Computed values

Mg3O6Te in R-3, (11-20)-oriented surface
functional: r2SCAN+rVV10
valence band maximum below the vacuum level: 5.77 eV